First-principles data

## Hg6S3Se2Te (P3m1)
DFT-PBEsol results
bulk modulus: 52 GPa